First-principles data

r2SCAN with spin–orbit coupling predicts that monoclinic Fe5 Ni7 (space group C2/m) has a spin magnetization of 1.68 T.

r2SCAN+rVV10 gives monoclinic Br3 Li1 Na1 Tl1 (space group P2_1/m) a splitting of the top two valence bands of 0.00 eV.

DFT (r2SCAN) gives rhombohedral Co1 Cr3 Mg2 S8 (space group R-3m) an average QTAIM charge of Mg of 1.67 e, an average QTAIM charge of Co of 0.89 e, an average QTAIM charge of Cr of 1.43 e and an average QTAIM charge of S of -1.07 e.

DFT (r2SCAN) predicts that FrEuO2 (space group P63/mmc) has a m_h* (ab plane) of 1.6 mₑ.